Calculated properties

Calculations on a F–F defect pair (F_O–Fᵢ) in m-zirconia (charge -1, spin 1/2, on the O site with 3 Zr at a mean 2.09 Å, about C1 symmetry, nucleus: Zr with 7 O at 2.07 to 2.32 Å, 3.37 Å from the atom with the most spin) with PBEsol on HSE06 geometries (remark: hardly checked against measurements for such a metal; the orbital term is left out, and may be large; the isotropic part lacks core polarization) yield a ⁹¹Zr dipolar hyperfine term T (A∥ = a_iso + 2T) of 3.11 MHz.
Calculations on Pt incorporated on the Hf sublattice in ordered Hf₀.₅Zr₀.₅O₂ in Pc (polar orthorhombic phase, Hf and Zr in alternate (001) planes, charge -1, spin 1/2, about C1 symmetry, nucleus: Zr with 7 O at 2.03 to 2.28 Å, 3.22 Å from the atom with the most spin) with HSE (remark: hardly checked against measurements for such a metal; the isotropic part lacks core polarization) yield a ⁹¹Zr dipolar hyperfine term T (A∥ = a_iso + 2T) of 0.18 MHz.
Calculations on a Si–Zr defect pair (Si_Al–Zr_Al) in α-alumina in R-3c (charge +1, spin 1/2, about C1 symmetry, nucleus: Zr with 6 O at 1.99 to 2.19 Å, part of the defect and with the most spin) with PBEsol on HSE06 geometries (remark: hardly checked against measurements for such a metal; this charge is never the stable one; the orbital term is left out, and may be large; the isotropic part lacks core polarization) yield a ⁹¹Zr dipolar hyperfine term T (A∥ = a_iso + 2T) of 26.6 MHz.
With DD-PBE0 on HSE06 geometries, we obtain for N on O's site next to N on O's site in ZrSiO4 in I41/amd (charge +1, spin 1/2, about C1 symmetry, nucleus: Zr with 7 O at 2.10 to 2.29 Å and 1 N at 2.43 Å, 3.3 Å from the atom with the most spin) (remark: a lower, rearranged state exists; the isotropic part lacks core polarization) a ⁹¹Zr dipolar hyperfine term T (A∥ = a_iso + 2T) of -5.61 MHz.
Calculations on a N–Zr defect pair (N_O–Zr_Hf) in hafnium oxide in Pca2₁ (charge 0, spin 1/2, on the O site with 3 Hf at a mean 2.10 Å, about C1 symmetry, nucleus: Zr with 6 O at 2.04 to 2.24 Å and 1 N at 2.19 Å, part of the defect, 2.19 Å from the atom with the most spin) with r2SCAN on HSE06 geometries (remark: the electron may be partly the host's own; the isotropic part lacks core polarization; in a test radical the isotropic part was over 25% off the all-electron value) yield a ⁹¹Zr dipolar hyperfine term T (A∥ = a_iso + 2T) of -0.78 MHz.
Calculations on a Zr–O defect pair (Zr_La–Oᵢ) in A-lanthanum oxide (charge +2, spin 1/2, about C1 symmetry, nucleus: Zr with 6 O at 2.05 to 2.33 Å, part of the defect, 2.33 Å from the atom with the most spin) with DD-PBE0 on HSE06 geometries (remark: the isotropic part lacks core polarization) yield a ⁹¹Zr dipolar hyperfine term T (A∥ = a_iso + 2T) of 0.23 MHz.
With PBEsol on HSE06 geometries, we obtain for a P–Zr defect pair (P_Si–Zr_Si) in quartz (silica) in P3₂21 (charge 0, spin 1/2, about C1 symmetry, nucleus: Zr with 5 O at 1.92 to 2.76 Å, part of the defect, 3.15 Å from the atom with the most spin) (remark: this charge is never the stable one; the isotropic part lacks core polarization) a ⁹¹Zr dipolar hyperfine term T (A∥ = a_iso + 2T) of 0.32 MHz.